| formula | functional | remark | result | experiment |
|---|---|---|---|---|
| Cmce Ga(100) on Pna21 BeSiN2(010) | r2SCAN+rVV10 | this method failed a lab check: work of separation | ideal work of separation 1.30 J/m2 | - |
| Cu(111)/HfO$_{2}$(100) (polar orthorhombic hafnia structure) interface | r2SCAN+rVV10 | this method failed a lab check: a work of adhesion's change between two substrates | ideal work of separation 0.97 J/m2; work of adhesion W$_{ad}$ (at most 2γ_metal) 0.97 J/m2; Young contact angle θ$_{Y}$ 118 ° | - |
| ZrN(100)/cubic La$_{2}$O$_{3}$(110) | r2SCAN+rVV10 | this method failed a lab check: work of separation | ideal work of separation 1.12 J/m2 | - |
| P4/nmm SnO(001) on P31c Si3N4(10-10) | r2SCAN+rVV10 | - | ideal work of separation 0.95 J/m2; minimum atom–atom distance between film and substrate 2.08 Å; interface dipole barrier -0.50 eV | - |
| FeNi$_{3}$(111)/Al$_{5}$C$_{3}$N(0001) | r2SCAN+rVV10 | this method failed a lab check: work of separation | ideal work of separation 1.82 J/m2 | - |
| Sc$_{4}$C$_{3}$(110)/In$_{4}$Sn$_{3}$O$_{12}$(001) | r2SCAN+rVV10 | - | ideal work of separation 3.99 J/m2; minimum atom–atom distance between film and substrate 1.98 Å; interface dipole barrier -1.04 eV | - |
| cubic TaN(100)/Sb$_{2}$Te(0001) | r2SCAN+rVV10 | - | ideal work of separation 1.05 J/m2; minimum atom–atom distance between film and substrate 2.85 Å; work function of TaN minus that of Sb$_{2}$Te -1.15 eV | - |
| Fm-3m PbS(100) on F-43m BP(110) | r2SCAN+rVV10 | - | ideal work of separation 0.59 J/m2; minimum atom–atom distance between film and substrate 1.94 Å; interface dipole barrier -1.04 eV | - |
| Sn(100)/BN(110) (zinc blende structure) interface | r2SCAN+rVV10 | this method failed its lab check | ideal work of separation 0.41 J/m2; work of adhesion W$_{ad}$ (at most 2γ_metal) 0.41 J/m2; Young contact angle θ$_{Y}$ 108 ° | Sn on BN (cubic): work of adhesion 0.115 J/m² (1373 K, liquid metal, in vacuum, contact angle) |
| P4/nmm Bi2OS2(001) on Pmc21 AlInN2(100) [wurtzite (11-20)] | r2SCAN+rVV10 | - | ideal work of separation 1.53 J/m2; minimum atom–atom distance between film and substrate 2.30 Å; interface dipole barrier -0.22 eV | - |
| Ag$_{2}$F(01$\bar{1}$1)/TiAl$_{3}$(101) | r2SCAN+rVV10 | - | ideal work of separation 2.82 J/m2; minimum atom–atom distance between film and substrate 1.76 Å; work function of Ag$_{2}$F minus that of TiAl$_{3}$ 0.29 eV | - |
| Sr$_{2}$NBr(0001)/TbN(100) | r2SCAN+rVV10 | - | ideal work of separation 0.32 J/m2; minimum atom–atom distance between film and substrate 3.06 Å; interface dipole barrier 0.07 eV | - |
| Ni$_{3}$Sn$_{4}$(001)/In$_{4}$Se$_{3}$(010) | r2SCAN+rVV10 | this method failed a lab check: work of separation | ideal work of separation 0.62 J/m2 | - |
| W(110)/HfSiO$_{4}$(101) (zircon type) interface | r2SCAN+rVV10 | this method failed a lab check: a work of adhesion's change between two substrates | ideal work of separation 1.76 J/m2; work of adhesion W$_{ad}$ (at most 2γ_metal) 1.76 J/m2; Young contact angle θ$_{Y}$ 123 ° | - |
| TaB$_{2}$(10$\bar{1}$1)/Gd$_{3}$BiO$_{3}$(001) | r2SCAN+rVV10 | this method failed a lab check: work of separation | ideal work of separation 1.23 J/m2 | - |
| F-43m BeSe(111)A on Pmn21 Cu2CdSiS4(010) | r2SCAN+rVV10 | - | ideal work of separation 0.62 J/m2; minimum atom–atom distance between film and substrate 2.17 Å; interface dipole barrier 0.18 eV | - |
| ZnGeO$_{3}$(0001)/TiS$_{2}$(0001) | r2SCAN+rVV10 | - | ideal work of separation 0.44 J/m2; minimum atom–atom distance between film and substrate 2.68 Å; interface dipole barrier 0.34 eV | - |
| Cu$_{6}$Sn$_{5}$(100)/V$_{3}$Sn(110) | r2SCAN+rVV10 | - | ideal work of separation 3.83 J/m2; minimum atom–atom distance between film and substrate 2.49 Å; work function of Cu$_{6}$Sn$_{5}$ minus that of V$_{3}$Sn 0.66 eV | - |
| K(110) on Ta2Si(112) (CuAl2 structure) | r2SCAN+rVV10 | - | ideal work of separation 1.13 J/m2; work of adhesion W$_{ad}$ (at most 2γ_metal) 0.26 J/m2; Young contact angle θ$_{Y}$ 0 °; separation between the metal and substrate slabs 2.53 Å | - |
| K$_{3}$As(0001)/AlF$_{3}$(10$\bar{1}$1) | r2SCAN+rVV10 | - | ideal work of separation 0.62 J/m2; minimum atom–atom distance between film and substrate 2.35 Å; interface dipole barrier -3.16 eV | - |
| Cu$_{2}$WS$_{4}$(001)/Ag$_{2}$BaS$_{2}$(0001) | r2SCAN+rVV10 | - | ideal work of separation 0.50 J/m2; minimum atom–atom distance between film and substrate 2.60 Å; interface dipole barrier -0.24 eV | - |
| NbB$_{2}$(0001)/SnO(001) | r2SCAN+rVV10 | this method failed a lab check: work of separation | ideal work of separation 1.85 J/m2 | - |
| SrAs(10$\bar{1}$0)/CaSe(100) | r2SCAN+rVV10 | - | ideal work of separation 0.77 J/m2; minimum atom–atom distance between film and substrate 2.99 Å; interface dipole barrier -0.29 eV | - |
| NbIr$_{3}$(100)/WO$_{3}$(001) | r2SCAN+rVV10 | this method failed a lab check: work of separation | ideal work of separation 1.97 J/m2 | - |
| GeS(100)/rhombohedral MoS$_{2}$(0001) | r2SCAN+rVV10 | - | ideal work of separation 0.42 J/m2; minimum atom–atom distance between film and substrate 3.27 Å; interface dipole barrier -0.14 eV | - |
| Mo$_{3}$Te$_{4}$(10$\bar{1}$1)/TiSe$_{2}$(0001) | r2SCAN+rVV10 | - | ideal work of separation 0.30 J/m2; minimum atom–atom distance between film and substrate 3.30 Å; work function of Mo$_{3}$Te$_{4}$ minus that of TiSe$_{2}$ -0.44 eV | - |
| monoclinic MoO$_{2}$(10$\bar{1}$)/Ta$_{3}$S$_{2}$(010) | r2SCAN+rVV10 | - | ideal work of separation 0.29 J/m2; minimum atom–atom distance between film and substrate 2.88 Å; work function of MoO$_{2}$ minus that of Ta$_{3}$S$_{2}$ -0.13 eV | - |
| Ni(111)/rhombohedral Ga$_{2}$O$_{3}$(0001) | r2SCAN+rVV10 | this method failed a lab check: work of separation | ideal work of separation 1.43 J/m2 | - |
| TaIr$_{3}$(100)/YGe$_{3}$(010) | r2SCAN+rVV10 | - | ideal work of separation 4.98 J/m2; minimum atom–atom distance between film and substrate 2.63 Å; work function of TaIr$_{3}$ minus that of YGe$_{3}$ 0.46 eV | - |
| Ag(111)/YN(100) | r2SCAN+rVV10 | this method failed a lab check: work of separation | ideal work of separation 1.15 J/m2 | - |
| VNi$_{3}$(101)/PdSe$_{2}$(001) | r2SCAN+rVV10 | this method failed a lab check: work of separation | ideal work of separation 3.21 J/m2 | - |
| AlInAs$_{2}$(100) [zincblende (110)]/CuBr(110) | r2SCAN+rVV10 | - | work of separation W$_{sep}$ 0.97 J/m2; d$_{min}$ across the interface 2.28 Å; interface dipole potential step 0.19 eV | - |